Simulation summary

crystal & symmetry & theory & bulk modulus K [GPa] \\
\hline
CoBO$_{3}$ & R-3c & DFT-r2SCAN & 243 \\